According to r2SCAN+rVV10, a neutral F vacancy (site 2 of 3) in BaSn2F5I (Pmma) (36-atom cell, from the pure elements) has a formation energy of 5.5 eV.

At the r2SCAN+SOC level, a neutral Cu vacancy in HfPd2Cu (P4/mmm) (32-atom cell, from the pure elements) (remark: doubtful: it includes the strain energy of another functional's geometry) shows a formation energy of 0.8 eV.

According to optB88-vdW, a neutral Pt vacancy in Rh3PtGa2 (P2/m) (24-atom cell, from the pure elements) (remark: doubtful: it includes the strain energy of another functional's geometry) has a formation energy of 1.3 eV.

At the DFT-HSE06 level, neutral Ti_Li in LiTiNO (No. 59) (32-atom host supercell, chemical potentials taken from the elemental phases) (remark: doubtful: it includes the strain energy of another functional's geometry) shows a formation energy of -0.6 eV.

At the DFT-HSE06 level, neutral V_Sn in Sr3PdSn3Bi2 (No. 157) (27-atom host supercell, chemical potentials taken from the elemental phases) (remark: doubtful: it includes the strain energy of another functional's geometry) shows a formation energy of 0.4 eV.

According to DFT-PBEsol, neutral V_P in NaGeP (No. 160) (48-atom host supercell, chemical potentials taken from the elemental phases) has a formation energy of 2.1 eV.

According to PET-OMat-S (machine-learned potential), neutral P_As (site 4 of 5) in In3Al4P2As5 (No. 8) (42-atom host supercell, chemical potentials taken from the elemental phases) has a formation energy of -0.2 eV.

At the DFT-PBEsol level, neutral V_Mg in NiAs-type MgSe (selenium-rich, 36 atoms/cell) shows a formation energy of 1.7 eV.

According to DFT (LDA), neutral V_Cd (site 3 of 3) in MgCd3Zn2O6 (No. 6) (24-atom host supercell, chemical potentials taken from the elemental phases) (remark: doubtful: it includes the strain energy of another functional's geometry) has a formation energy of 5.5 eV.

According to DFT-PBEsol, neutral Au_i in Sr2AuSb (No. 123) (32-atom host supercell, chemical potentials taken from the elemental phases) has a formation energy of 0.1 eV.

At the DFT-r2SCAN level, neutral V_Pd (site 3 of 3) in La2ScPd4Si3 (No. 115) (30-atom host supercell, chemical potentials taken from the elemental phases) shows a formation energy of 2.2 eV.

According to PET-OMAD-S (machine-learned potential), neutral Te_i in AgAl2Te4 (No. 111) (28-atom host supercell, chemical potentials taken from the elemental phases) has a formation energy of 0.6 eV.

At the PET-MAD-S 1.6 (machine-learned potential) level, neutral Te_Se (next to 3 Mo) in a sheet of WMo2Se3Te3 (27-atom host supercell, chemical potentials taken from the elemental phases) shows a formation energy of 0.6 eV.

At the vdW-DF3-opt2 level, a neutral Ge vacancy (next to 5 Ge, 4 Ti and 1 V) in Ti2VGe6 (C222) (36-atom cell, from the pure elements) (remark: doubtful: it includes the strain energy of another functional's geometry) shows a formation energy of 1.9 eV.

At the r2SCAN+SOC level, neutral Rh_i in Ca2TiRh4As3 (No. 115) (30-atom host supercell, chemical potentials taken from the elemental phases) (remark: doubtful: it includes the strain energy of another functional's geometry) shows a formation energy of 1.4 eV.

According to PET-OMat-S (machine-learned potential), neutral V_Bi (site 2 of 2) in Sr8PtBi5 (No. 82) (28-atom host supercell, chemical potentials taken from the elemental phases) has a formation energy of 1.3 eV.

According to DFT-PBEsol, neutral V_Al (next to 3 Al, 12 Co and 1 Ti) in TiWCo8Al2 (No. 156) (36-atom host supercell, chemical potentials taken from the elemental phases) has a formation energy of 2.8 eV.

According to r2SCAN+SOC, a neutral F interstitial in MgCd3SeTe3 (P3m1) (32-atom cell, from the pure elements) (remark: doubtful: it includes the strain energy of another functional's geometry) has a formation energy of -2.9 eV.

According to DFT-HSE06, a neutral Pt vacancy in Ba2Pt6BSb (R-3m) (30-atom cell, from the pure elements) (remark: doubtful: it includes the strain energy of another functional's geometry) has a formation energy of 0.9 eV.

At the r2SCAN+rVV10 level, a neutral In-on-Ti antisite in TiRuRhIn (F-43m) (32-atom cell, from the pure elements) shows a formation energy of 1.7 eV.

At the DFT-HSE06 level, neutral Ca_Ni in CaPdNi3B (No. 191) (36-atom host supercell, chemical potentials taken from the elemental phases) (remark: doubtful: it includes the strain energy of another functional's geometry) shows a formation energy of 2.3 eV.

According to r2SCAN+rVV10, a neutral Se vacancy (next to 3 Mn) in SrCuMnSe3 (P21/m) (24-atom cell, from the pure elements) (remark: doubtful: it includes the strain energy of another functional's geometry) has a formation energy of 1.3 eV.

At the r2SCAN+D3(BJ) level, neutral V_Zr (site 3 of 3) in Zr5C4N (No. 12) (30-atom host supercell, chemical potentials taken from the elemental phases) shows a formation energy of 9.4 eV.

According to r2SCAN+SOC, neutral Sb_Pd in PdCu4Sb (No. 216) (24-atom host supercell, chemical potentials taken from the elemental phases) has a formation energy of 0.8 eV.